Simulation summary

Q: What does phonons at Γ and the response to a field (r2SCAN) give for AGGS (I-4)?
A: The εs (AMSET input) is 8.6 and the effective polar optical phonon energy ħω_po is 31 meV.

Q: What does isotropic Eliashberg theory in r2SCAN give for NaZnGe (Imm2)?
A: The isotropic Eliashberg Tc (r2SCAN, SOC-corrected where applicable) is 5.6 K.

Task: estimate the Boltzmann equation in r2SCAN result for Ag2MgMnO4 (P2/c) (temperature: 300).
Answer: mean phonon Γ/ω (r2SCAN, 300 K) 0.8 % and fractional contribution of intermode tunnelling to κph at T = 300 K from the phonon Boltzmann equation in r2SCAN 2.14 %

Q: What does HSEsol give for BaYAgSe3 (Cmcm)?
A: The formation energy from the elements is -1.80 eV/atom.

Q: What does r2SCAN+U give for Li2BaMnV2O8(10-10) surface (P-3)?
A: The surface energy is 0.85 J m⁻².

Task: estimate the r2SCAN meta-GGA result for CuPdS2 (P21/c).
Answer: volume per atom 16.6 A^3/atom

Task: estimate the r2SCAN meta-GGA result for Ba3ZnO4 (R-3c).
Answer: volume per atom 18.6 A^3/atom

As measured, ZnO (P63mc) has an electronic permittivity of 3.72 (2H).
Task: estimate the HSEsol result for wurtzite zinc oxide.
Answer: high-frequency dielectric constant 3.78, minimum optical phonon frequency at q = 0 98 cm⁻¹ and frequency of the highest optical mode at the Γ point (LO–TO splitting included) 599 cm⁻¹